Simulation summary

| crystal | space group | system | method | remark | result |
|---|---|---|---|---|---|
| cubic Sc2O3 | - | nickel atom occupying a scandium lattice site (Ni_Sc), site 8a, first coordination shell 6 × O, average site–O distance 2.12 Å | HSE06 hybrid DFT | this method missed its lab check on levels | luminescence band width at 300 K for capture of an electron by the defect with charge 0 0.77 eV |
| Al2SbAs | P-4m2 | B on As's site, an ordered alloy | DD-RSH-CAM | may be too deep | luminescence band width at 300 K for capture of an electron by the defect with charge -1 0.22 eV |
| luzonite-type Ga0.75Al0.25As | - | niobium atom occupying an aluminum lattice site (Nb_Al), chemically ordered alloy | DD-RSH-CAM | - | luminescence band width at 300 K for capture of an electron by the defect with charge +1 0.19 eV |
| monoclinic ZrO2 | P21/c | Cr on Zr's site | DD-RSH-CAM | this method missed its lab check on levels | 300 K emission peak width (FWHM) for capture of a VBM hole by the -2 charge state 0.91 eV |
| Si2CN4 | Aea2 | Na on Si's site | DD-RSH-CAM | - | luminescence band width at 300 K for capture of an electron by the defect with charge -2 0.86 eV |
| rutile (TiO2) | - | rhenium atom occupying a titanium lattice site (Re_Ti) | DD-RSH-CAM | - | 300 K emission peak width (FWHM) for capture of a VBM hole by the +2 charge state 0.72 eV |
| ordered Mg0.5Zn0.5O | Pmc2_1, no. 26 | silver atom occupying a magnesium lattice site (Ag_Mg), chemically ordered alloy | HSE06 hybrid DFT | - | luminescence band width at 300 K for capture of an electron by the defect with charge 0 0.63 eV |
| ordered In0.5Al0.5P | P-4m2, no. 115 | interstitial platinum (Pt_i) | DD-RSH-CAM | a lower state may be missing; this method missed its lab check on levels | luminescence band width at 300 K for capture of an electron by the defect with charge +1 0.35 eV |
| ordered Mg0.125Zn0.875Se | F-43m, no. 216 | interstitial manganese (Mn_i), chemically ordered alloy | DD-RSH-CAM | a lower state may be missing; this method missed its lab check on levels | 300 K emission peak width (FWHM) for capture of a VBM hole by the +1 charge state 0.55 eV |